* CO2 adsorbed on Ir(211): rev-vdW-DF2 d(C_ads–Ir_surf), shortest 2.05 Å, d(O_ads–Ir_surf), shortest 2.04 Å, length of the longest O-C bond within the adsorbed species 1.31 Å